the reactant complex of the gas-phase ligand exchange Ru(CH3)Cp(CO)2 + Zn(C2H5)2 → Ru(C2H5)Cp(CO)2 + Zn(C2H5)(CH3) (spin singlet) was studied in ωB97X-D3(BJ), where its Ru–C separation for the bond that undergoes scission in the reaction equals 2.13 Å, its Mayer bond order for the ruthenium–carbon bond that undergoes cleavage in the reaction equals 0.96, its Zn–C separation for the bond that undergoes scission in the reaction equals 1.98 Å, its Mayer bond order for the zinc–carbon bond that undergoes cleavage in the reaction equals 0.96, its separation of the ruthenium and carbon atoms between which the reaction forms a bond equals 4.01 Å and its Ru-C Mayer bond order (bond formed by the reaction) equals 0.00.
Within PBEsol, Se-doped monoclinic ZrO2 (P21/c) with Se on 3.12% of anion sites (Zr32O62Se2 cell at its equilibrium lattice parameters) is found to have an average clamped static dielectric constant of 22.8, a lowest eigenvalue of the clamped static dielectric tensor of 18.4, an intermediate principal clamped static permittivity ε^S of 23.3 and a largest principal static dielectric constant at fixed strain of 26.7.
A Si atom (in C6H12NSi2; bonded to N and 3 C; one of 2 alike) of reacted SiMe3(NHSiMe3) (split into C6H12NSi2 (on Ti) and 7 × H (on Ti)) on adsorbate-free Ti(0001) (surface coverage 0.84 nm⁻²) was studied in RPBE ΔSCF on r2SCAN+rVV10 geometries (remark: its lab check passed, but had no case like this; other products may be lower), where its Si 2p3/2 binding energy (referenced to the Fermi level, calibrated to one measured line) equals 100.60 eV.
The etch step (*NH)Si(CH3)3 + HCl(g) → *NH2 + SiCl(CH3)3(g) (HCl breaking the last Si-N back bond) on hydroxylated (101) face of α-cristobalite (SiO2) bearing 4.9 Q³ silanols per nm² (simulation box with 1.63 nm² in-plane area) was studied in transition-state theory on HSE06-D3(BJ)//r2SCAN+rVV10 with a CCSD(T) cluster correction (remark: r2SCAN+rVV10 missed its lab check on barriers; a higher saddle may lie on the way; the saddle covers only a later part of the step), where its log10 of the reaction rate per free site in s⁻¹ from the gas phase at 1 Torr and 25 °C equals -6.6, its log10 of the reaction rate per free site in s⁻¹ from the gas phase at 1 Torr and 250 °C equals -3.1, its log10 of the reaction rate per free site in s⁻¹ from the gas phase at 1 Torr and 600 °C equals -1.2, its log10 of the rate constant in s⁻¹ for reaction from the adsorbed state at 25 °C equals -6.0, its log10 of the rate constant in s⁻¹ for reaction from the adsorbed state at 250 °C equals 2.0 and its log10 of the rate constant in s⁻¹ for reaction from the adsorbed state at 600 °C equals 6.3.